First-principles data

Task: estimate the r2SCAN result for GSO (Gd₂SiO₅).
Answer: absorption length at 30.4 nm (TDDFT) 14.7 nm, absorption length at 58.4 nm (TDDFT) 8.9 nm, TD-DFT reflectivity R at λ = 30.4 nm 2.2 % and TD-DFT reflectivity R at λ = 58.4 nm 6.9 %

Task: estimate the r2SCAN result for Ga₃RhYGe(116) surface (I4/mmm, no. 139).
Answer: surface energy per unit area 0.8 J m⁻²

Task: estimate the r2SCAN, for the best-conducting or the mean polarisation result for Ga₂As₂Te₅ (P3̄m1, no. 164) (remark: above a zero of ε1 at 0.70 eV that is too damped to count).
Answer: energy of the lowest-lying plasmon mode for the most conducting or the mean polarization 17.29 eV

Q: What does r2SCAN give for the (021) surface of Zr3Ru (Cmcm)?
A: The surface energy per unit area is 1.8 J m⁻².

Task: estimate the r2SCAN result for LaYO₄ (Cm, no. 8).
Answer: D_calc 5.71 g/cc, energy above the convex hull of competing phases 28 meV/atom and E_coh 6.39 eV atom⁻¹

Task: estimate the HSE06+D3 result for Ga₂MgSe₂S₂ (R3̄m, no. 166).
Answer: computed minimum direct energy gap 2.51 eV, computed band gap including spin-orbit coupling 2.46 eV, D_calc 4.23 g/cc and energy above the convex hull of competing phases -9 meV/atom

Q: What does phonons alone in PBEsol, at 300 K give for InCa₂N (Cmcm, no. 63)?
A: The electron λ_mfp(300 K) is 4.2 nm.

Task: estimate the r2SCAN result for La₅Sb₃ (P6₃/mcm, no. 193).
Answer: V/N 33 Å^3/atom

Task: estimate the r2SCAN+rVV10 result for ZnCo₂Zr₂ (Immm, no. 71).
Answer: computed band gap 0.0 eV

Task: estimate the r2SCAN result for Al2BiP (I-42d).
Answer: V/N 26 Å^3/atom

Q: What does r2SCAN give for SnAg₆Mg (P4/mmm, no. 123)?
A: The second-highest principal plasma energy divided by the highest is 0.94, the α_sol (flat surface) is 22 %, the visible light transmittance of a film 10 nm thick is 32 %, the plasmonic quality factor −ε_1/ε_2 at 633 nm is 1.53, the reflectance R at λ = 633 nm is 78 % and the reflectance difference between polarizations at 633 nm is 9 points.

Task: estimate the TASK result for Ta₃Ti₅Ra₃NaO₂₁ (Cmc2₁, no. 36).
Answer: computed offset of the lowest direct gap above the band gap from the TASK meta-GGA 0.00 eV

Q: What does HSE06 give for AgHg2GaS4 (Pmn21)?
A: The heat of formation is -0.4 eV atom⁻¹.

Q: What does r2SCAN+rVV10 give for Sc₅SbSe₄ (Immm, no. 71)?
A: The computed band gap is 0.0 eV.

Q: What does r2SCAN give for V₃Ti₂C₅(312̄) surface (C2/m, no. 12)?
A: The E_vac − E_F is 4.0 eV.

Task: estimate the r2SCAN result for Pt₈Ho₂B(140) surface (Amm2, no. 38).
Answer: E_vac − E_F 4.6 eV

Q: What does r2SCAN+rVV10 give for Sb₈Te₃ (R3̄m, no. 166)?
A: The net spin moment is 0.0 μB/atom.

Task: estimate the Boltzmann equation in r2SCAN result for chalcopyrite CuAlS2 (I-42d) (temperature: 300).
Answer: isotropic average of the lattice thermal conductivity at 300 K at the r2SCAN level 7.08 W/(m K), lattice thermal conductivity along the least conductive direction at 300 K (BTE, r2SCAN) 6.94 W/(m K), lattice thermal conductivity anisotropy ratio κ_max/κ_min at 300 K (BTE, r2SCAN) 1.03, average phonon linewidth-to-frequency ratio at 300 K from the Boltzmann transport equation with r2SCAN 2.40 % and coherence fraction κ_C/(κ_P + κ_C) at 300 K from r2SCAN BTE calculations 1.81 %

Task: estimate the PBEsol result for Zr₄BN₃ (Pm3̄m, no. 221).
Answer: resistivity ρ at 300 K 21 micro-ohm cm

Q: What does r2SCAN give for Na₈Si₇O₁₈ (R3̄c, no. 167)?
A: The electronic part of the relative permittivity (ε_el) is 2.53, the wavenumber of the softest optical phonon is 65 cm^-1, the maximum zone-center phonon frequency with LO-TO splitting is 1176 cm^-1 and the Pekar factor 1/ε_∞ − 1/ε_0 is 0.2605.

Q: What does PBEsol, for the best-conducting or the mean polarisation give for SmKB₁₂ (Fm3̄m, no. 225) (wavelength: 633, thickness: 10)?
A: The energy of the lowest-lying plasmon mode for the most conducting or the mean polarization is 0.68 eV and the photon energy at which the interband ε_2 reaches 1 for the best-conducting or the mean polarization is 1.68 eV.

Q: What does Boltzmann equation in r2SCAN+U, with Cu's mass set to 254 give for Sn₄Cu₃SrO₁₂ (Im3̄, no. 204) (temperature: 300, mass of: Cu, mass: 254.0)?
A: The average frequency-normalised phonon broadening at 300 K from Boltzmann transport in r2SCAN+U with a modified mass for one element is 1.32 % and the four-phonon scattering fraction for heat-carrying phonons at 300 K (BTE, r2SCAN+U, one element's mass changed) is 4.1 %.

Task: estimate the r2SCAN, from the optical spectrum result for Ni₃Li₅N₃ (P6̄2m, no. 189).
Answer: Drude plasma frequency 5.11 eV

Q: What does revTPSS give for Co₆Ta₂B (Fm3̄m, no. 225)?
A: The D_calc is 12.28 g/cc and the N(E_F) is 0.52 per eV per atom.

Task: estimate the r2SCAN result for CoTaGe (Pnma, no. 62).
Answer: heat of formation -0.4 eV atom⁻¹

Task: estimate the anisotropic Eliashberg theory in r2SCAN result for ScPt7Ge2 (I4/mmm).
Answer: superconducting transition temperature from anisotropic Eliashberg theory with the r2SCAN functional 0.0 K

Q: What does DD-r2SCANH with spin-orbit coupling give for RuSbS (P21/c)?
A: The computed band gap is 1.3 eV.

Task: estimate the isotropic Eliashberg theory in r2SCAN result for In₄AgSr (Cmcm, no. 63).
Answer: isotropic Eliashberg T_c 0.7 K

Task: estimate the r2SCAN+U result for FeMgCa₃NaSi₄O₁₄(100) surface (P1, no. 1) (remark: may be polar).
Answer: surface energy per unit area 1.1 J m⁻²

Task: estimate the r2SCAN+rVV10 result for the (10-14) surface of SrGaSn (P63/mmc).
Answer: surface energy per unit area 0.7 J m⁻²

Task: estimate the r2SCAN result for Lu6UO12 (R-3).
Answer: max. principal κ_L (300 K, BTE, r2SCAN) 6.28 W/(m K)

Task: estimate the PBE0 result for La₂Sr₂O₅ (Cmce, no. 64).
Answer: net spin moment 0.0 μB/atom